{"compound": "Ba₄RhRe₂O₁₂", "space_group": "R3m", "method": "DFT-r2SCAN", "mean Bader charge (Ba) [e]": 1.64, "mean Bader charge (Rh) [e]": 1.37, "mean Bader charge (Re) [e]": 2.87, "mean Bader charge (O) [e]": -1.14}